Simulation summary

crystal  symmetry  theory  result
tetragonal AgZnIn$_4$  P4/mmm, tetragonal  r²SCAN  per-atom electron population of the occupied Ag(4d) states 9.7; occupied Ag 4d band center relative to the Fermi level -5.61 eV; per-atom electron population of the occupied Zn(3d) states 9.9; occupied Zn 3d band center relative to the Fermi level -7.84 eV; per-atom electron population of the occupied In(5s) states 1.3; occupied In 5s band center relative to the Fermi level -5.33 eV
buckhornite (Pb$_2$BiAuTe$_2$S$_3$)  -  r²SCAN+rVV10  C11 121 GPa; C12 54.2 GPa; C13 18.0 GPa; C22 91.7 GPa; C23 15.2 GPa; C33 70.9 GPa